{"compound": "the product complex of the gas-phase ligand exchange Ta((CH3)3CN)(N(CH3)2)3 + SiH2Cl2 → Ta((CH3)3CN)(N(CH3)2)2Cl + SiH2ClN(CH3)2", "system": "singlet", "method": "ωB97X-D3(BJ)", "Ta-N distance (bond that the reaction breaks) [Å]": 2.31, "Ta-N Mayer bond order (bond that the reaction breaks)": 0.42, "Si-Cl distance (bond that the reaction breaks) [Å]": 4.78, "Si-Cl Mayer bond order (bond that the reaction breaks)": 0.00, "Ta-Cl distance (bond that the reaction forms) [Å]": 2.39, "Ta-Cl Mayer bond order (bond that the reaction forms)": 0.97}